Relaxed structures from a DFT study of Cr on Ge's site in Ge4Se3S (P-1)

They can include metastable forms and reference structures, such as a clean host or a free molecule. Learned potentials proposed many of the starting structures, and made any amorphous part.

A periodic cell (CrGe31S8Se24, net moment 4 μB), relaxed in HSE06:
64
Lattice="-11.7588 0.0165 -0.0215 3.5389 -2.9523 -10.8487 -3.7098 -11.5476 0.0072" pbc="T T T"
Ge -5.906 -13.415 -9.5
Ge -3.497 -10.526 -9.483
Ge -1.093 -7.674 -9.496
Ge -6.976 -7.616 -9.531
Ge -11.797 -13.388 -9.431
Ge -9.344 -10.563 -9.423
Ge -4.513 -4.774 -9.403
Ge 1.371 -4.802 -9.41
Se -8.398 -13.794 -9.159
Se -6.007 -10.89 -9.221
Se -9.472 -8.028 -9.222
Se -3.6 -7.999 -9.221
Se -7.035 -5.086 -9.19
Se -1.143 -5.147 -9.2
Se -2.505 -13.807 -9.136
Se -0.114 -10.897 -9.102
S -8.87 -10.889 -7.062
S -3.095 -10.872 -7.102
S -9.961 -5.176 -7.069
S -4.053 -5.146 -7.053
Se -6.55 -7.962 -7.03
Se -0.688 -8.012 -6.974
Se -1.74 -2.206 -6.989
Se -7.617 -2.236 -6.868
Ge -2.986 -13.254 -6.68
Ge -6.489 -10.498 -6.727
Ge -0.742 -10.52 -6.661
Ge -9.904 -7.586 -6.715
Ge -4.026 -7.552 -6.716
Ge -7.591 -4.82 -6.676
Ge -1.669 -4.762 -6.715
Ge -8.779 -13.278 -6.635
Cr -8.622 -1.461 -4.539
Ge -11.323 -4.017 -4.181
Ge -6.848 -12.651 -4.089
Ge -10.165 -9.707 -4.145
Ge -4.412 -9.695 -4.073
Ge -7.921 -6.907 -4.099
Ge -2.077 -6.903 -4.104
Ge -5.449 -3.924 -4.103
Se -9.992 -12.191 -3.92
Se -4.323 -12.239 -3.861
S -8.974 -3.78 -3.912
S -7.807 -9.305 -3.769
S -2.026 -9.299 -3.809
Se -11.319 -6.533 -3.845
Se -5.407 -6.468 -3.826
S -3.08 -3.528 -3.765
Se -9.334 -0.764 -2.153
Se -10.765 -9.38 -1.67
Se -11.843 -3.58 -1.697
Se -6.02 -3.546 -1.658
Se -4.891 -9.326 -1.584
Se -8.374 -6.464 -1.616
Se -2.499 -6.435 -1.615
Se -3.526 -0.669 -1.607
Ge -13.252 -9.865 -1.547
Ge -8.558 -3.902 -1.536
Ge -7.403 -9.685 -1.403
Ge -2.608 -3.888 -1.414
Ge 0.006 -1.074 -1.448
Ge -6.07 -1.009 -1.42
Ge -10.873 -6.855 -1.348
Ge -4.995 -6.798 -1.331

A periodic cell (CrGe31S8Se24, charge -1, net moment 5 μB), relaxed in HSE06:
64
Lattice="-11.7588 0.0165 -0.0215 3.5389 -2.9523 -10.8487 -3.7098 -11.5476 0.0072" pbc="T T T"
Ge -11.803 -13.378 -9.498
Ge -5.885 -13.442 -9.48
Ge -6.985 -7.644 -9.53
Ge -1.082 -7.641 -9.469
Ge -9.364 -10.568 -9.416
Ge -3.456 -10.546 -9.428
Ge -4.517 -4.796 -9.423
Ge 1.352 -4.756 -9.425
Se -8.4 -13.813 -9.211
Se -5.974 -10.902 -9.219
Se -9.478 -8.033 -9.207
Se -3.589 -8.011 -9.209
Se -7.044 -5.112 -9.226
Se -1.163 -5.104 -9.208
Se -2.508 -13.784 -9.11
Se -0.109 -10.899 -9.053
S -8.846 -10.931 -7.062
S -4.073 -5.153 -7.062
S -9.956 -5.15 -7.077
S -3.079 -10.863 -7.038
Se -6.545 -7.984 -7.03
Se -0.698 -7.945 -6.965
Se -7.597 -2.247 -6.976
Se -1.801 -2.2 -6.979
Ge -8.748 -13.328 -6.689
Ge -6.471 -10.526 -6.734
Ge -9.937 -7.55 -6.699
Ge -4.029 -7.554 -6.716
Ge -7.583 -4.809 -6.712
Ge -1.694 -4.743 -6.714
Ge -2.974 -13.239 -6.581
Ge -0.731 -10.533 -6.544
Cr -8.72 -1.416 -4.741
Ge -11.239 -4.012 -4.177
Ge -6.908 -12.625 -4.088
Ge -10.138 -9.795 -4.142
Ge -4.414 -9.686 -4.082
Ge -7.928 -6.915 -4.081
Ge -2.069 -6.887 -4.116
Ge -5.474 -3.913 -4.087
Se -10.002 -12.273 -3.885
Se -4.364 -12.224 -3.866
S -8.904 -3.789 -3.889
S -2.027 -9.275 -3.808
Se -11.307 -6.54 -3.848
Se -5.414 -6.464 -3.815
S -3.106 -3.503 -3.769
S -7.787 -9.32 -3.75
Se -9.396 -0.711 -2.229
Se -10.758 -9.406 -1.68
Se -11.831 -3.565 -1.71
Se -4.875 -9.322 -1.582
Se -8.365 -6.486 -1.593
Se -2.494 -6.413 -1.622
Se -6.008 -3.567 -1.632
Se -3.523 -0.668 -1.588
Ge -13.261 -9.861 -1.533
Ge -8.55 -3.911 -1.54
Ge -0.01 -1.044 -1.453
Ge -7.389 -9.687 -1.38
Ge -10.862 -6.885 -1.355
Ge -2.596 -3.869 -1.426
Ge -6.071 -1.02 -1.405
Ge -4.985 -6.792 -1.322

A periodic cell (CrGe31S8Se24, charge -2, net moment 4 μB), relaxed in HSE06:
64
Lattice="-11.7588 0.0165 -0.0215 3.5389 -2.9523 -10.8487 -3.7098 -11.5476 0.0072" pbc="T T T"
Ge -5.905 -13.459 -9.481
Ge -11.817 -13.387 -9.456
Ge -6.994 -7.696 -9.52
Ge -9.416 -10.607 -9.356
Ge -3.421 -10.55 -9.358
Ge -1.05 -7.554 -9.412
Ge -4.551 -4.822 -9.449
Ge 1.319 -4.633 -9.387
Se -8.456 -13.836 -9.313
Se -5.954 -10.893 -9.251
Se -9.483 -8.062 -9.194
Se -3.567 -7.995 -9.224
Se -7.069 -5.163 -9.249
Se -1.204 -4.993 -9.245
Se -2.502 -13.693 -8.99
Se -0.13 -10.958 -8.882
S -8.781 -11.009 -7.051
S -4.123 -5.153 -7.091
S -9.955 -5.105 -7.072
Se -6.529 -8.021 -7.036
Se -0.712 -7.791 -6.971
Se -7.521 -2.338 -6.966
Se -1.973 -2.161 -7.021
S -3.155 -10.765 -6.941
Ge -6.423 -10.572 -6.77
Ge -4.019 -7.551 -6.752
Ge -1.751 -4.663 -6.756
Ge -4.864 -1.888 -6.78
Ge -10.016 -7.5 -6.709
Ge -7.57 -4.855 -6.735
Ge -2.809 -13.05 -6.352
Ge -0.861 -10.747 -6.304
Cr -8.623 -1.471 -4.782
Ge -10.125 -9.794 -4.188
Ge -2.06 -6.89 -4.17
Ge -11.247 -4.013 -4.232
Ge -6.907 -12.638 -4.109
Ge -4.433 -9.672 -4.099
Ge -7.929 -6.921 -4.106
Ge -5.479 -3.918 -4.104
Se -9.972 -12.278 -3.891
Se -4.361 -12.215 -3.878
Se -11.3 -6.545 -3.858
S -8.895 -3.798 -3.911
S -7.771 -9.322 -3.753
S -2.036 -9.284 -3.844
Se -5.419 -6.464 -3.806
S -3.111 -3.509 -3.768
Se -9.355 -0.743 -2.303
Se -10.767 -9.4 -1.716
Se -11.823 -3.566 -1.738
Ge -13.254 -9.889 -1.575
Se -4.875 -9.32 -1.581
Se -8.382 -6.486 -1.611
Se -2.495 -6.424 -1.643
Ge -8.549 -3.915 -1.551
Se -6.011 -3.564 -1.644
Se -3.513 -0.662 -1.607
Ge 0.03 -1.056 -1.481
Ge -7.389 -9.684 -1.382
Ge -10.88 -6.882 -1.359
Ge -2.587 -3.882 -1.419
Ge -6.068 -1.018 -1.4
Ge -4.981 -6.789 -1.312

A periodic cell (CrGe31S8Se24, charge +4), relaxed in HSE06:
64
Lattice="-11.7588 0.0165 -0.0215 3.5389 -2.9523 -10.8487 -3.7098 -11.5476 0.0072" pbc="T T T"
Ge -1.063 -7.689 -9.573
Ge -5.883 -13.474 -9.483
Ge -11.674 -13.41 -9.511
Ge -3.447 -10.608 -9.524
Ge -6.97 -7.638 -9.465
Ge 1.389 -4.806 -9.462
Ge -9.292 -10.525 -9.416
Se -2.435 -13.821 -9.34
Se -0.05 -10.902 -9.279
Se -3.575 -8.06 -9.285
Se -1.133 -5.154 -9.292
Ge -4.509 -4.852 -9.304
Se -5.954 -10.948 -9.146
Se -9.441 -8.024 -9.119
Se -8.333 -13.855 -8.97
Se -7.011 -5.153 -8.978
S -2.943 -10.98 -7.17
Se -0.686 -8.006 -7.055
S -10.005 -5.082 -7.103
S -8.864 -10.899 -7.027
Se -6.476 -8.05 -7.004
S -3.964 -5.289 -7.011
Se -1.619 -2.346 -7.019
Se -7.664 -2.142 -6.988
Ge -2.816 -13.39 -6.876
Ge -0.576 -10.558 -6.81
Ge -3.945 -7.705 -6.799
Ge -1.58 -4.901 -6.801
Ge -6.474 -10.547 -6.696
Ge -8.915 -13.238 -6.6
Ge -9.956 -7.49 -6.63
Ge -7.688 -4.659 -6.557
Ge -3.095 -1.411 -4.537
Ge -5.445 -4.082 -4.283
Ge -4.161 -9.816 -4.199
Ge -7.921 -6.911 -4.182
Ge -1.9 -6.886 -4.199
Ge -10.377 -9.502 -4.058
Ge 0.315 -3.793 -4.079
Se -3.902 -12.338 -3.87
Se -10.771 -12.018 -3.85
Se -5.42 -6.569 -3.873
S -3.052 -3.721 -3.916
S -7.976 -9.285 -3.814
Se -11.247 -6.355 -3.794
S -1.759 -9.767 -3.742
S -9.197 -2.992 -3.742
Cr -13.162 -12.205 -3.516
Se -3.611 -0.741 -2.005
Se -4.85 -9.441 -1.768
Se -6.063 -3.513 -1.834
Se -2.457 -6.527 -1.732
Se -8.412 -6.285 -1.733
Se -10.771 -9.207 -1.553
Se -11.96 -3.562 -1.596
Ge -7.371 -9.777 -1.509
Ge -2.715 -3.958 -1.488
Ge -8.56 -3.764 -1.515
Ge -6.079 -1.032 -1.521
Ge -13.255 -9.562 -1.378
Ge -4.959 -6.916 -1.375
Ge -0.283 -1.09 -1.373
Ge -10.875 -6.677 -1.279
Se -9.449 -0.644 -1.285

A periodic cell (CrGe31S8Se24, charge +4, net moment 2 μB), relaxed in HSE06 with forces of up to 0.12 eV/Å left:
64
Lattice="-11.7588 0.0165 -0.0215 3.5389 -2.9523 -10.8487 -3.7098 -11.5476 0.0072" pbc="T T T"
Ge -1.078 -7.686 -9.56
Ge -5.895 -13.47 -9.495
Ge -11.697 -13.42 -9.511
Ge -3.464 -10.593 -9.528
Ge -6.989 -7.629 -9.502
Ge -9.295 -10.531 -9.43
Ge -4.537 -4.82 -9.355
Ge 1.387 -4.823 -9.417
Se -2.452 -13.834 -9.312
Se -0.053 -10.91 -9.275
Se -3.585 -8.056 -9.307
Se -1.139 -5.163 -9.286
Se -5.954 -10.951 -9.152
Se -9.462 -8.02 -9.143
Se -8.349 -13.845 -8.986
Se -7.039 -5.142 -9.011
S -2.965 -10.967 -7.18
S -10.031 -5.092 -7.056
S -8.862 -10.892 -7.04
Se -6.479 -8.033 -7.029
Se -0.693 -8.02 -7.043
S -3.981 -5.273 -7.046
Se -1.635 -2.34 -7.024
Se -7.668 -2.148 -7.004
Ge -2.854 -13.379 -6.852
Ge -0.598 -10.568 -6.808
Ge -3.954 -7.682 -6.811
Ge -1.603 -4.897 -6.797
Ge -6.48 -10.531 -6.686
Ge -8.911 -13.237 -6.565
Ge -9.951 -7.507 -6.638
Ge -7.695 -4.665 -6.557
Ge -3.024 -1.345 -4.418
Ge -4.189 -9.831 -4.191
Ge -7.925 -6.898 -4.169
Ge -1.906 -6.946 -4.189
Ge -5.44 -4.025 -4.247
Ge -10.335 -9.545 -4.085
Ge 0.336 -3.805 -4.089
Se -10.574 -12.06 -3.877
Se -5.435 -6.523 -3.854
S -3.06 -3.674 -3.862
Cr -13.115 -12.251 -3.777
Se -4.043 -12.341 -3.808
S -1.795 -9.719 -3.756
S -7.935 -9.272 -3.821
Se -11.256 -6.38 -3.809
S -9.138 -3.136 -3.797
Se -3.593 -0.702 -1.942
Se -6.06 -3.497 -1.822
Se -4.838 -9.4 -1.743
Se -2.454 -6.513 -1.711
Se -8.41 -6.305 -1.732
Se -10.762 -9.27 -1.58
Se -11.908 -3.548 -1.593
Ge -7.359 -9.747 -1.502
Ge -8.57 -3.764 -1.516
Ge -6.078 -0.998 -1.494
Ge -13.273 -9.643 -1.354
Ge -4.944 -6.887 -1.36
Ge -2.649 -3.965 -1.448
Se -9.473 -0.647 -1.374
Ge -10.869 -6.738 -1.315
Ge -0.256 -1.048 -1.25

A periodic cell (CrGe31S8Se24, charge +2), relaxed in HSE06 with forces of up to 0.10 eV/Å left:
64
Lattice="-11.7588 0.0165 -0.0215 3.5389 -2.9523 -10.8487 -3.7098 -11.5476 0.0072" pbc="T T T"
Ge -6.958 -7.613 -9.521
Ge -11.777 -13.379 -9.435
Ge -5.83 -13.396 -9.441
Ge -9.339 -10.588 -9.385
Ge -3.494 -10.52 -9.441
Ge -1.083 -7.723 -9.433
Ge -4.463 -4.75 -9.362
Ge 1.381 -4.814 -9.374
Se -5.997 -10.871 -9.179
Se -9.457 -8.042 -9.233
Se -3.594 -8.004 -9.173
Se -1.123 -5.184 -9.154
Se -7.007 -5.063 -9.229
Se -8.316 -13.779 -9.1
Se -2.45 -13.818 -8.984
Se -0.106 -10.916 -8.998
S -9.923 -5.238 -7.062
S -8.865 -10.872 -7.02
S -3.091 -10.868 -7.03
Se -6.567 -7.902 -7.009
S -4.028 -5.126 -7.021
Se -0.661 -8.077 -6.911
Se -7.588 -2.226 -6.878
Se -1.612 -2.216 -6.926
Ge -7.561 -4.872 -6.757
Ge -6.5 -10.455 -6.684
Ge -9.868 -7.658 -6.727
Ge -4.027 -7.53 -6.676
Ge -1.626 -4.779 -6.689
Ge -8.751 -13.258 -6.58
Ge -2.885 -13.179 -6.585
Ge -0.766 -10.572 -6.568
Cr -8.67 -1.561 -4.751
Ge -10.226 -9.757 -4.182
Ge 0.382 -4.049 -4.172
Ge -7.915 -6.949 -4.141
Ge -2.115 -6.867 -4.086
Ge -5.401 -3.992 -4.125
Ge -3.204 -1.141 -4.065
Se -10.154 -12.374 -4.034
Ge -4.485 -9.68 -4.042
S -8.872 -3.624 -4.047
Se -4.446 -12.246 -3.86
Se -11.314 -6.528 -3.858
S -7.863 -9.349 -3.787
S -2.084 -9.261 -3.835
Se -5.398 -6.527 -3.801
S -3.049 -3.552 -3.742
Se -9.382 -0.762 -2.562
Se -10.782 -9.398 -1.708
Ge -8.481 -3.862 -1.657
Se -11.795 -3.607 -1.706
Ge -13.266 -9.901 -1.635
Se -2.493 -6.474 -1.58
Se -8.396 -6.388 -1.647
Se -5.993 -3.583 -1.639
Se -3.654 -0.683 -1.591
Se -4.929 -9.376 -1.543
Ge -6.184 -1.06 -1.502
Ge 0.042 -1.1 -1.519
Ge -7.464 -9.69 -1.409
Ge -10.894 -6.842 -1.359
Ge -2.58 -3.93 -1.379
Ge -5.002 -6.837 -1.293

A periodic cell (CrGe31S8Se24, charge +4, net moment 4 μB), relaxed in HSE06:
64
Lattice="-11.7588 0.0165 -0.0215 3.5389 -2.9523 -10.8487 -3.7098 -11.5476 0.0072" pbc="T T T"
Ge -5.91 -13.397 -9.536
Ge -3.53 -10.492 -9.526
Ge -7.003 -7.619 -9.532
Ge -11.794 -13.419 -9.392
Ge -9.337 -10.588 -9.373
Ge -1.112 -7.703 -9.447
Ge -4.548 -4.767 -9.396
Ge 1.369 -4.84 -9.335
Se -8.412 -13.773 -9.203
Se -6.026 -10.878 -9.247
Se -9.5 -8.035 -9.232
Se -3.622 -7.985 -9.218
Se -7.078 -5.08 -9.22
Se -2.484 -13.847 -9.054
Se -1.142 -5.195 -9.122
Se -0.097 -10.947 -9.027
S -3.127 -10.869 -7.125
S -8.861 -10.906 -7.021
Se -6.568 -7.956 -7.017
S -9.95 -5.223 -7.021
S -4.094 -5.125 -7.039
Se -1.719 -2.207 -7.001
Se -0.685 -8.094 -6.929
Se -7.581 -2.26 -6.897
Ge -8.736 -13.307 -6.674
Ge -6.485 -10.503 -6.733
Ge -9.882 -7.645 -6.715
Ge -4.053 -7.537 -6.713
Ge -7.571 -4.87 -6.683
Ge -1.714 -4.761 -6.651
Ge -2.996 -13.208 -6.645
Ge -0.817 -10.58 -6.619
Cr -8.69 -1.365 -4.741
Ge -11.256 -4.001 -4.26
Ge -10.158 -9.709 -4.16
Ge -7.878 -6.913 -4.107
Ge -2.058 -6.883 -4.119
Ge -5.436 -3.929 -4.067
Ge -4.446 -9.65 -4.039
S -8.852 -3.617 -3.961
Ge -3.188 -1.094 -4.039
Se -10.081 -12.281 -3.932
Se -4.393 -12.215 -3.901
Se -11.276 -6.529 -3.895
S -2.049 -9.278 -3.846
Se -5.363 -6.482 -3.781
S -3.072 -3.5 -3.769
S -7.795 -9.316 -3.746
Se -9.352 -0.714 -2.273
Se -11.798 -3.569 -1.768
Se -10.752 -9.349 -1.693
Ge -13.252 -9.822 -1.588
Se -8.368 -6.405 -1.628
Se -2.436 -6.448 -1.607
Ge -8.524 -3.849 -1.559
Se -5.991 -3.564 -1.594
Se -3.584 -0.681 -1.551
Se -4.863 -9.366 -1.523
Ge 0.003 -1.066 -1.509
Ge -7.398 -9.691 -1.379
Ge -10.861 -6.815 -1.402
Ge -2.552 -3.897 -1.419
Ge -6.119 -1.045 -1.405
Ge -4.926 -6.822 -1.288

A periodic cell (CrGe31S8Se24, charge +2, net moment 2 μB), relaxed in HSE06:
64
Lattice="-11.7588 0.0165 -0.0215 3.5389 -2.9523 -10.8487 -3.7098 -11.5476 0.0072" pbc="T T T"
Ge -5.874 -13.398 -9.475
Ge -3.528 -10.49 -9.498
Ge -1.1 -7.707 -9.456
Ge -6.969 -7.616 -9.521
Ge -11.796 -13.396 -9.435
Ge -9.334 -10.575 -9.38
Ge -4.491 -4.758 -9.367
Ge 1.377 -4.819 -9.361
Se -6.025 -10.873 -9.208
Se -9.476 -8.029 -9.234
Se -3.617 -7.976 -9.207
Se -7.026 -5.078 -9.21
Se -8.37 -13.771 -9.149
Se -1.132 -5.183 -9.145
Se -2.484 -13.818 -9.045
Se -0.105 -10.926 -9.031
S -3.119 -10.849 -7.091
S -8.882 -10.881 -7.024
Se -6.563 -7.933 -7.009
S -9.939 -5.218 -7.044
S -4.053 -5.117 -7.018
Se -0.672 -8.084 -6.92
Se -7.585 -2.257 -6.926
Se -1.675 -2.189 -6.944
Ge -6.504 -10.474 -6.702
Ge -9.867 -7.637 -6.723
Ge -4.035 -7.529 -6.698
Ge -7.563 -4.861 -6.694
Ge -1.657 -4.762 -6.669
Ge -8.758 -13.28 -6.623
Ge -2.959 -13.182 -6.644
Ge -0.802 -10.566 -6.629
Cr -8.717 -1.387 -4.781
Ge -10.201 -9.729 -4.17
Ge -11.29 -3.994 -4.2
Ge -7.893 -6.931 -4.141
Ge -2.078 -6.869 -4.09
Ge -5.421 -3.953 -4.094
Ge -3.183 -1.114 -4.06
Se -10.105 -12.304 -3.982
Ge -4.459 -9.663 -4.033
S -8.876 -3.632 -3.98
Se -4.397 -12.226 -3.863
Se -11.289 -6.52 -3.866
S -7.828 -9.342 -3.805
S -2.061 -9.268 -3.818
Se -5.369 -6.512 -3.833
S -3.055 -3.533 -3.764
Se -9.365 -0.736 -2.321
Se -10.755 -9.385 -1.695
Se -11.799 -3.581 -1.716
Ge -13.258 -9.861 -1.588
Se -2.469 -6.456 -1.584
Se -8.363 -6.429 -1.649
Ge -8.516 -3.863 -1.575
Se -5.984 -3.576 -1.622
Se -3.613 -0.673 -1.574
Se -4.908 -9.351 -1.53
Ge 0.012 -1.072 -1.482
Ge -7.449 -9.681 -1.431
Ge -10.857 -6.842 -1.377
Ge -2.573 -3.908 -1.413
Ge -6.144 -1.051 -1.444
Ge -4.981 -6.807 -1.332

A periodic cell (CrGe31S8Se24, net moment 4 μB), relaxed in DD-RSH-CAM with forces of up to 0.10 eV/Å left:
64
Lattice="-11.7588 0.0165 -0.0215 3.5389 -2.9523 -10.8487 -3.7098 -11.5476 0.0072" pbc="T T T"
Ge -11.797 -13.392 -9.463
Ge -5.908 -13.418 -9.517
Ge -3.497 -10.524 -9.495
Ge -1.097 -7.675 -9.51
Ge -6.979 -7.619 -9.545
Ge -9.337 -10.563 -9.429
Ge -4.51 -4.773 -9.409
Ge 1.374 -4.807 -9.416
Se -8.401 -13.791 -9.165
Se -2.511 -13.807 -9.15
Se -6.009 -10.891 -9.223
Se -9.477 -8.026 -9.223
Se -3.606 -7.995 -9.222
Se -7.036 -5.087 -9.198
Se -1.143 -5.148 -9.201
Se -0.112 -10.894 -9.113
S -8.872 -10.889 -7.058
S -3.102 -10.873 -7.108
S -9.963 -5.177 -7.065
Se -6.551 -7.955 -7.032
Se -0.69 -8.008 -6.976
S -4.055 -5.147 -7.049
Se -1.744 -2.202 -6.993
Se -7.616 -2.235 -6.894
Ge -2.996 -13.257 -6.692
Ge -6.493 -10.494 -6.719
Ge -0.747 -10.51 -6.673
Ge -9.9 -7.586 -6.702
Ge -4.026 -7.551 -6.703
Ge -7.591 -4.818 -6.673
Ge -1.672 -4.761 -6.706
Ge -8.781 -13.278 -6.627
Cr -8.65 -1.44 -4.542
Ge -11.322 -4.025 -4.185
Ge -6.843 -12.649 -4.101
Ge -10.157 -9.711 -4.149
Ge -4.407 -9.7 -4.078
Ge -7.921 -6.906 -4.108
Ge -2.079 -6.907 -4.114
Ge -5.445 -3.926 -4.11
Se -9.969 -12.194 -3.911
Se -4.31 -12.246 -3.852
S -8.972 -3.797 -3.905
S -7.799 -9.302 -3.773
S -2.022 -9.303 -3.805
Se -11.319 -6.542 -3.845
Se -5.403 -6.473 -3.828
S -3.077 -3.527 -3.769
Se -9.343 -0.755 -2.101
Se -10.763 -9.383 -1.665
Se -11.844 -3.58 -1.693
Se -6.019 -3.547 -1.655
Se -4.89 -9.322 -1.583
Se -8.366 -6.473 -1.611
Se -2.496 -6.437 -1.614
Se -3.511 -0.675 -1.604
Ge -13.257 -9.85 -1.522
Ge -8.56 -3.907 -1.525
Ge -7.404 -9.687 -1.398
Ge -2.612 -3.888 -1.409
Ge -0.008 -1.072 -1.417
Ge -6.058 -1.007 -1.406
Ge -10.868 -6.855 -1.336
Ge -4.994 -6.793 -1.322

A periodic cell (CrGe31S8Se24, charge -1, net moment 5 μB), relaxed in DD-RSH-CAM:
64
Lattice="-11.7588 0.0165 -0.0215 3.5389 -2.9523 -10.8487 -3.7098 -11.5476 0.0072" pbc="T T T"
Ge -11.807 -13.382 -9.496
Ge -5.903 -13.445 -9.486
Ge -6.987 -7.651 -9.542
Ge -1.083 -7.623 -9.473
Ge -9.369 -10.573 -9.416
Ge -3.461 -10.543 -9.444
Ge -4.514 -4.796 -9.422
Ge 1.353 -4.748 -9.427
Se -8.428 -13.811 -9.218
Se -5.982 -10.899 -9.225
Se -9.481 -8.033 -9.21
Se -3.594 -8.002 -9.212
Se -7.042 -5.114 -9.224
Se -1.166 -5.079 -9.218
Se -2.513 -13.768 -9.119
Se -0.118 -10.91 -9.044
S -8.853 -10.934 -7.056
S -4.074 -5.154 -7.057
S -9.958 -5.143 -7.075
S -3.092 -10.854 -7.045
Se -6.551 -7.982 -7.036
Se -0.701 -7.922 -6.972
Se -1.825 -2.193 -6.985
Se -7.593 -2.264 -6.936
Ge -8.724 -13.333 -6.679
Ge -6.478 -10.524 -6.731
Ge -4.03 -7.557 -6.709
Ge -9.944 -7.542 -6.695
Ge -7.58 -4.83 -6.702
Ge -1.696 -4.738 -6.714
Ge -2.97 -13.207 -6.582
Ge -0.764 -10.555 -6.53
Cr -8.712 -1.406 -4.692
Ge -10.136 -9.78 -4.154
Ge -11.257 -4.02 -4.191
Ge -6.894 -12.63 -4.103
Ge -4.416 -9.685 -4.105
Ge -7.926 -6.919 -4.1
Ge -2.067 -6.889 -4.136
Ge -5.464 -3.92 -4.098
Se -9.976 -12.266 -3.876
Se -4.343 -12.235 -3.883
S -8.908 -3.796 -3.887
S -7.786 -9.321 -3.756
S -2.022 -9.284 -3.838
Se -11.301 -6.54 -3.85
Se -5.409 -6.471 -3.813
S -3.096 -3.508 -3.774
Se -9.363 -0.737 -2.195
Se -10.76 -9.398 -1.677
Se -11.834 -3.569 -1.708
Ge -13.261 -9.856 -1.552
Se -4.875 -9.326 -1.589
Se -8.358 -6.486 -1.597
Se -2.489 -6.421 -1.622
Se -6.005 -3.569 -1.631
Se -3.506 -0.672 -1.594
Ge -8.547 -3.914 -1.522
Ge -0.006 -1.053 -1.459
Ge -7.393 -9.688 -1.372
Ge -2.604 -3.874 -1.416
Ge -6.053 -1.022 -1.376
Ge -10.861 -6.872 -1.336
Ge -4.982 -6.793 -1.304

A periodic cell (CrGe31S8Se24, charge -2, net moment 4 μB), relaxed in DD-RSH-CAM with forces of up to 0.12 eV/Å left:
64
Lattice="-11.7588 0.0165 -0.0215 3.5389 -2.9523 -10.8487 -3.7098 -11.5476 0.0072" pbc="T T T"
Ge -5.909 -13.459 -9.499
Ge -11.816 -13.392 -9.465
Ge -6.993 -7.704 -9.536
Ge -4.55 -4.824 -9.456
Ge -9.418 -10.607 -9.357
Ge -3.428 -10.543 -9.38
Ge -1.052 -7.546 -9.427
Ge 1.32 -4.63 -9.389
Se -8.462 -13.833 -9.32
Se -5.961 -10.892 -9.259
Se -7.07 -5.17 -9.255
Se -1.207 -4.981 -9.251
Se -9.484 -8.059 -9.194
Se -3.571 -7.985 -9.226
Se -2.512 -13.68 -9.01
Se -0.141 -10.958 -8.891
S -4.122 -5.152 -7.088
S -9.952 -5.101 -7.069
S -8.786 -11.012 -7.047
S -3.17 -10.748 -6.954
Se -6.536 -8.021 -7.041
Se -0.717 -7.778 -6.979
Se -7.512 -2.344 -6.962
Se -1.979 -2.157 -7.03
Ge -6.427 -10.575 -6.765
Ge -4.857 -1.896 -6.775
Ge -4.024 -7.55 -6.742
Ge -10.018 -7.494 -6.699
Ge -7.56 -4.857 -6.734
Ge -1.749 -4.664 -6.749
Ge -2.842 -13.026 -6.378
Ge -0.888 -10.723 -6.323
Cr -8.625 -1.474 -4.72
Ge -10.12 -9.787 -4.195
Ge -2.061 -6.902 -4.184
Ge -11.258 -4.022 -4.242
Ge -6.898 -12.639 -4.119
Ge -4.432 -9.674 -4.114
Ge -7.928 -6.918 -4.122
Ge -5.477 -3.918 -4.114
Se -9.949 -12.272 -3.878
Se -4.34 -12.226 -3.883
S -2.028 -9.301 -3.86
Se -11.299 -6.551 -3.86
S -8.899 -3.828 -3.9
S -7.765 -9.315 -3.759
Se -5.414 -6.465 -3.807
S -3.108 -3.513 -3.769
Se -9.338 -0.753 -2.219
Se -10.766 -9.394 -1.712
Se -11.826 -3.569 -1.734
Ge -13.257 -9.873 -1.565
Se -4.874 -9.323 -1.583
Se -8.377 -6.5 -1.61
Se -2.49 -6.429 -1.644
Se -6.011 -3.562 -1.643
Se -3.483 -0.669 -1.598
Ge -8.551 -3.929 -1.533
Ge 0.025 -1.06 -1.461
Ge -7.392 -9.69 -1.38
Ge -2.592 -3.885 -1.412
Ge -6.044 -1.012 -1.378
Ge -10.881 -6.875 -1.345
Ge -4.979 -6.79 -1.302

A periodic cell (CrGe31S8Se24, charge +4), relaxed in DD-RSH-CAM:
64
Lattice="-11.7588 0.0165 -0.0215 3.5389 -2.9523 -10.8487 -3.7098 -11.5476 0.0072" pbc="T T T"
Ge -1.108 -7.664 -9.567
Ge -11.719 -13.451 -9.542
Ge -5.901 -13.477 -9.519
Ge -3.469 -10.565 -9.529
Ge -9.307 -10.547 -9.467
Ge -7.004 -7.627 -9.511
Ge -4.562 -4.806 -9.383
Ge 1.361 -4.815 -9.436
Se -2.479 -13.84 -9.287
Se -0.061 -10.937 -9.268
Se -3.602 -8.033 -9.29
Se -1.167 -5.146 -9.286
Se -5.948 -10.953 -9.155
Se -9.481 -8.03 -9.16
Se -8.365 -13.834 -9.026
Se -7.065 -5.139 -9.016
S -2.986 -10.971 -7.183
S -8.856 -10.897 -7.073
Se -0.701 -8.021 -7.051
S -10.051 -5.096 -7.072
Se -6.499 -8.024 -7.021
S -4.004 -5.255 -7.036
Se -1.672 -2.33 -7.034
Se -7.669 -2.153 -7.024
Ge -2.886 -13.379 -6.812
Ge -0.619 -10.576 -6.792
Ge -3.98 -7.655 -6.771
Ge -1.629 -4.879 -6.768
Ge -6.494 -10.53 -6.677
Ge -8.9 -13.253 -6.554
Ge -9.955 -7.513 -6.646
Ge -7.711 -4.659 -6.536
Ge -5.396 -3.993 -4.282
Ge -3.008 -1.256 -4.341
Ge -4.244 -9.826 -4.164
Ge -1.919 -7.051 -4.197
Ge -7.921 -6.858 -4.161
Ge -10.267 -9.568 -4.119
Ge 0.332 -3.853 -4.091
Se -10.416 -12.066 -3.987
Cr -13.034 -12.32 -3.909
S -9.123 -3.228 -3.89
Se -4.132 -12.343 -3.756
S -7.898 -9.235 -3.794
Se -5.426 -6.491 -3.819
Se -11.25 -6.43 -3.813
S -3.043 -3.612 -3.81
S -1.841 -9.661 -3.746
Se -3.589 -0.667 -1.863
Se -6.079 -3.458 -1.846
Se -4.841 -9.381 -1.692
Se -2.439 -6.515 -1.68
Se -8.393 -6.291 -1.704
Se -10.731 -9.312 -1.589
Ge -8.593 -3.724 -1.609
Se -11.871 -3.581 -1.554
Ge -6.097 -0.955 -1.594
Ge -7.364 -9.715 -1.454
Ge -13.235 -9.713 -1.353
Ge -2.628 -3.983 -1.409
Se -9.426 -0.682 -1.356
Ge -4.926 -6.868 -1.314
Ge -10.845 -6.771 -1.312
Ge -0.162 -1.087 -1.191
